First-principles data

| Crystal | Space group | Functional | Remark | Result |
|---|---|---|---|---|
| trigonal Ca3Fe2PbO9 | P-3m1 | HSE12s | doubtful: it relaxed to a cell whose proportions differ from the given one's by over 8% | average DOS within approximately ±0.4 eV of the Fermi level 0.073 states/eV per atom; spin polarisation near the Fermi level 99.74 %; maximum spin magnetic moment on a single atom 3.808 Bohr magnetons |
| orthorhombic LaTaNbIr2 | F222 | SCAN | - | average DOS within approximately ±0.4 eV of the Fermi level 0.590 states/eV per atom |
| monoclinic BaSrAu | P2/m | rVV10 | - | average DOS within approximately ±0.4 eV of the Fermi level 0.830 states/eV per atom |
| monoclinic ZrNb3Pd4Ga4 | Cm | SG4 | - | average DOS within approximately ±0.4 eV of the Fermi level 0.450 states/eV per atom |